With DFT-PBEsol, we obtain for ordered BaI1.25Cl0.75 (Pm, no. 6) (remark: doubtful: it includes the strain energy of another functional's geometry) an energy of mixing from BaCl2 and BaI2 in the Pnma structure of -2.275 meV/atom.